DFT results

| Crystal | Space group | System | Functional | Remark | Result |
|---|---|---|---|---|---|
| KCaSb | P6_3/mmc | on the lattice of KSrSb | mBEEF | - | calculated E_gap 0.98 eV |
| NbMo2C | Cmcm | - | PET-MAD-S 1.6 (machine-learned potential) | - | incompressibility 228 GPa |
| NaBaHgBi | F-43m | - | PBEsol | - | E_f -0.64 eV/atom |
| ScInNb2O8 | P2 | - | LDA | - | enthalpy of mixing ΔH_mix from the P2/c end members InNbO4 and ScNbO4 4.829 meV per atom |
| L12 ZnPt3 | Pm-3m | - | LDA | without LO-TO splitting | highest optical phonon frequency at Γ 203 cm-1 |
| Mg2PtZn | Fm-3m | - | PET-MAD-S 1.6 (machine-learned potential) | - | cell volume per atom 16.0 Å³/atom |
| InCrO2 | R-3m | +1.5% biaxial strain in the (11-20) plane | r²SCAN | - | unit-cell parameter c 19.79 Å; volumetric mass density 6.378 g/cm³; average nearest-neighbor distance 2.076 Å; shortest In–neighbor distance in the first coordination shell 2.289 Å; longest center-to-vertex distance in the In coordination polyhedron 2.289 Å; strain perpendicular to the (11-20) plane -0.793 % |
| Au5Ag | P-62m | - | PBEsol | - | cell volume per atom 17.0 Å³/atom |